{"formula": "wurtzite aluminum nitride", "sg": "P6₃mc, hexagonal", "case": "W incorporated on the Al sublattice (W_Al), charge +1, spin 1, about C3v symmetry, nucleus: Al with 4 N at 1.89 to 1.91 Å, 3.26 Å from the atom with the most spin, mean of 3 alike", "xc": "r2SCAN on HSE06 geometries", "net unpaired spin inside the atomic Voronoi polyhedron [electrons]": 0.012}